dangling bond on a Si atom bonded to three O atoms, near the interface of nitrided SiO₂ on Si₀.₇₅Ge₀.₂₅(110) strained to Si, 6.1 Å into the amorphous SiO2 from interface 1, total charge 0, reaction: Si• + H2O → Si-OH + H | DFT-HSE06 (remark: one path at one site in one model; the bonds that change differ from those named; only one step of a longer route, starting from an intermediate; not checked against measurements) | energy of the transition state relative to the neutral dangling bond alone and H2O in the gas 0.41 eV
a Si dangling bond (backed by three O) near the interface of SiO2 on Si(001) (model 4), 3.3 Å into the amorphous SiO2 from interface 1, total charge 0, reaction: Si• + H2O → Si-OH + H | LC-ωPBE (remark: one path at one site in one model; the bonds that change differ from those named; a higher saddle may be missing; only one step of a longer route, starting from an intermediate; not checked against measurements) | energy of the transition state relative to the neutral dangling bond alone and H2O in the gas 0.49 eV